Computed values

With r²SCAN+rVV10, we obtain for NaAcPo2 (R-3m) a highest phonon frequency of 154 cm-1, a highest longitudinal phonon frequency at gamma of 154 cm-1, a mean phonon frequency of 80 cm-1, a Debye temperature of the mean phonon frequency of 154 K, a widest phonon gap of 0 cm-1 and a zero point energy of 14.9 meV/atom.